crystal	case	functional	remark	result
a-SiO₂ with a surface OH coverage of 4.1 per nm²	full inhibitor layer of (dimethylamino)dimethyl(3,3,3-trifluoropropyl)silane (bound by SiMe2(C2H4CF3)(NMe2) + H* → SiC5H10F3* + C2H7N), grafting density 2.1 molecules/nm², 1.45 nm² simulation cell	r2SCAN+rVV10	one patch of a glass that a learned potential made; the slab has a lower form	average length of the Si–O bonds anchoring the molecules to the surface 1.67 angstrom; mean qB of the largest adsorbed fragment of each molecule 0.86 e; change in the surface-normal dipole moment per cell compared with the uninhibited surface, positive if its positive end is on the vacuum side 0.14 e Å
hydroxylated monoclinic ZrO2(-111), with 4.5 bridging OH per nm²	full inhibitor layer of trimethoxy(propyl)silane (bound by Si(nPr)(OMe)3 + H* → SiC5H13O2* + CH4O), 1.33 nm² cell, 2.3 molecules per nm²	r2SCAN+rVV10	sensitive to the site	average length of the Si–O bonds anchoring the molecules to the surface 1.73 angstrom; average length of the O–Zr bonds anchoring the molecules to the surface 2.33 angstrom; mean qB of the largest adsorbed fragment of each molecule 0.87 e; change in the surface-normal dipole moment per cell compared with the uninhibited surface, positive if its positive end is on the vacuum side 0.27 e Å
hydroxylated hexagonal La2O3(0001), with 10.0 OH per nm²	inhibitor layer of (dimethylamino)trimethylsilane (bound by SiMe3(NMe2) + H* → SiC3H9* + C2H7N), 1.20 nm² cell, 0.8 molecules per nm²	r2SCAN+rVV10	the slab has a lower form; this layer may not form	average length of the Si–O bonds anchoring the molecules to the surface 1.62 angstrom; mean qB of the largest adsorbed fragment of each molecule 0.79 e; change in the surface-normal dipole moment per cell compared with the uninhibited surface, positive if its positive end is on the vacuum side -0.12 e Å
a-Ta₂O₅ with a surface OH coverage of 4.7 per nm²	inhibitor layer of (dimethylamino)trimethylsilane (bound by SiMe3(NMe2) + H* → SiC3H9* + C2H7N), grafting density 0.8 molecules/nm², 1.27 nm² simulation cell	r2SCAN+rVV10	one patch of a glass that a learned potential made; the slab has a lower form	average length of the Si–O bonds anchoring the molecules to the surface 1.68 angstrom; mean qB of the largest adsorbed fragment of each molecule 0.87 e; change in the surface-normal dipole moment per cell compared with the uninhibited surface, positive if its positive end is on the vacuum side 0.07 e Å
a-Al₂O₃ with a surface OH coverage of 7.2 per nm²	full inhibitor layer of dichlorodimethylsilane (bound by SiMe2Cl2 + H* → SiC2H6Cl* + HCl), grafting density 3.6 molecules/nm², 1.11 nm² simulation cell	r2SCAN+rVV10	one patch of a glass that a learned potential made; the slab has a lower form	average length of the Si–O bonds anchoring the molecules to the surface 1.61 angstrom; mean qB of the largest adsorbed fragment of each molecule 0.83 e; change in the surface-normal dipole moment per cell compared with the uninhibited surface, positive if its positive end is on the vacuum side -0.10 e Å
amorphous HfO2 with 6.7 OH per nm²	inhibitor layer of trimethoxy(phenyl)silane (bound by SiPh(OMe)3 + H* → SiC8H11O2* + CH4O), 1.19 nm² cell, 0.8 molecules per nm²	r2SCAN+rVV10	one patch of a glass that a learned potential made; sensitive to the site	average length of the Si–O bonds anchoring the molecules to the surface 1.59 angstrom; average length of the O–Hf bonds anchoring the molecules to the surface 2.42 angstrom; mean qB of the largest adsorbed fragment of each molecule 0.83 e; change in the surface-normal dipole moment per cell compared with the uninhibited surface, positive if its positive end is on the vacuum side 0.16 e Å